DFT results

SevenNet-l3i5 (machine-learned potential) gives W(Ti)^× in WTiS2Te2 in P-6m2, #187 (24-atom host supercell, chemical potentials taken from the elemental phases) (remark: doubtful: it includes the strain energy of another functional's geometry) an energy of formation of 1.83 eV. MACE-MPA-0 (machine-learned potential) predicts that V(Se)^× in ZrTiS2Se2 in P-3m1, #164 (24-atom host supercell, chemical potentials taken from the elemental phases) (remark: doubtful: it includes the strain energy of another functional's geometry) has an energy of formation of 1.74 eV. SevenNet-l3i5 (machine-learned potential) predicts that V(Ag)^× in silver subfluoride (Ag2F) (27-atom simulation cell, F-rich chemical potentials) has an energy of formation of -0.45 eV. PBEsol predicts that a neutral Ti interstitial in Zr3TiO8 in I-42m (24-atom cell, from the pure elements) has an energy of formation of 0.87 eV. PBEsol predicts that As(Ga)^× (site 3 of 5) in Ga5AlAs6 in P1, #1 (24-atom host supercell, chemical potentials taken from the elemental phases) (remark: doubtful) has an energy of formation of 1.91 eV. MACE-MPA-0 (machine-learned potential) predicts that V(Sn)^× (site 1 of 2) in TiSn2S3Se3 in P3m1, #156 (36-atom host supercell, chemical potentials taken from the elemental phases) (remark: doubtful: it includes the strain energy of another functional's geometry) has an energy of formation of 2.72 eV. PBEsol gives a neutral Rh vacancy (site 1 of 2) in Rh5PtB6 in R32 (24-atom cell, from the pure elements) an energy of formation of 2.86 eV. PBE gives a neutral Nb vacancy in HfZrNb2O8 in Pmm2 (24-atom cell, from the pure elements) (remark: doubtful: it includes the strain energy of another functional's geometry) an energy of formation of 2.88 eV. PET-OMat-S (machine-learned potential) gives V(Ru)^× in BaCuRuAs2 in I-4m2, #119 (25-atom host supercell, chemical potentials taken from the elemental phases) an energy of formation of 0.44 eV. PET-OMat-S (machine-learned potential) predicts that V(Ga)^× (site 3 of 4) in a sheet of In2Ga4SeS5 (36-atom host supercell, chemical potentials taken from the elemental phases) has an energy of formation of 2.22 eV. r2SCAN gives Mn(Li)^× (site 2 of 3) in layered Li2MnO3 in C2/m, #12 (36-atom host supercell, chemical potentials taken from the elemental phases) (remark: doubtful: it includes the strain energy of another functional's geometry) an energy of formation of 1.87 eV. WC predicts that a neutral P vacancy in InAlPSb in R3m (28-atom cell, from the pure elements) (remark: doubtful: it includes the strain energy of another functional's geometry) has an energy of formation of 2.67 eV.